Simulation summary

crystal & space group & system & theory & result \\
\hline
Ba4Mn3HfO12 & R-3m & at 300 K & r²SCAN+U & lattice thermal conductivity κ$_{L}$ of an individual 100 nm crystallite along the a axis 3.5 W m⁻¹ K⁻¹; b-axis κ$_{ph}$ within one 100 nm crystallite 3.5 W m⁻¹ K⁻¹; c-axis lattice thermal conductivity of a single 100 nm grain 4.0 W m⁻¹ K⁻¹ \\
hcp Co & #194 & T = 600 K & r2SCAN meta-GGA & cubic-to-harmonic force ratio in percent at classical thermal displacements 24; % of heat-carrying phonon scattering from 4ph processes 39; coherences' conductivity κ$_{C}$ as a percentage of total lattice thermal conductivity 2 \\
NdIrSi$_{3}$ & #107 & hole transport & HSE06 hybrid DFT & S at carrier concentration 1e+18 cm⁻³ and T = 600 K 7 uV/K; S at carrier concentration 1e+19 cm⁻³ and T = 600 K 7 uV/K; S at carrier concentration 1e+20 cm⁻³ and T = 600 K 7 uV/K; S at carrier concentration 1e+21 cm⁻³ and T = 600 K 6 uV/K \\
Ba$_{2}$CaWN$_{4}$ & #70 & electron carriers & HSE06+SOC & S at carrier concentration 1e+18 cm⁻³ and T = 900 K -720 uV/K; S at carrier concentration 1e+19 cm⁻³ and T = 900 K -522 uV/K; S at carrier concentration 1e+20 cm⁻³ and T = 900 K -325 uV/K; S at carrier concentration 1e+21 cm⁻³ and T = 900 K -135 uV/K \\